HSE predicts that ZrTiVSi6 [Cm] has a DOS near EF (about ±0.2 eV) of 0.340 states/eV per atom. r²SCAN predicts that ScAuGe [P6_3mc] (-0.5% [11-20] uniaxial strain) has a DOS near EF (about ±0.2 eV) of 0.322 states/eV per atom, a strain energy per atom of 0.182 meV atom⁻¹ and a uniaxial tensile stress (negative in compression) of -0.623 GPa. GGA-PBEsol gives HfTiVN3 [P3m1] ((0001) biaxial strain, ε = +1.6%) a DOS near EF (about ±0.2 eV) of 0.518 states/eV per atom, a strain energy per atom of 7.082 meV atom⁻¹ and an average of the two in-plane principal stresses (tension taken as positive) of 7.040 GPa. r²SCAN gives Sc3Pd2Ni [P4/mmm] (-3% [110] uniaxial strain) a DOS near EF (about ±0.2 eV) of 0.585 states/eV per atom and a uniaxial tensile stress (negative in compression) of -3.572 GPa. HSE gives Sr2Zn2Al [Immm] a DOS near EF (about ±0.2 eV) of 0.527 states/eV per atom. optB88-vdW gives Zn3PtGa4 [P4/mmm] a DOS near EF (about ±0.2 eV) of 0.367 states/eV per atom. WC predicts that ZrAuGa2 [P4/mmm] (at 1.5 GPa) has a DOS near EF (about ±0.2 eV) of 0.365 states/eV per atom and an average Fermi velocity of 6.369 10⁵ m/s. GGA-PBEsol gives Mg2SbN [R-3m] a DOS near EF (about ±0.2 eV) of 0.132 states/eV per atom, an arithmetic mean of the Voigt and Reuss shear moduli of 38.25 GPa, a polycrystalline Young's modulus (Hill) of 98.60 GPa, a C11 of 192.2 GPa, a C12 of 66.19 GPa and a C13 of 15.09 GPa. TM predicts that Al2BiSbTe4 [P2/m] (at 3 GPa) has a DOS near EF (about ±0.2 eV) of 0.418 states/eV per atom. optB86b-vdW predicts that Rh2In2Sn [P-3m1] has a DOS near EF (about ±0.2 eV) of 0.457 states/eV per atom. DFT-LDA gives Cu6InAl [P-6m2] a DOS near EF (about ±0.2 eV) of 0.320 states/eV per atom. HSEsol predicts that Ba2YO4 [I4/mmm] (constrained to the Ba2InO4 lattice) has a DOS near EF (about ±0.2 eV) of 0.782 states/eV per atom.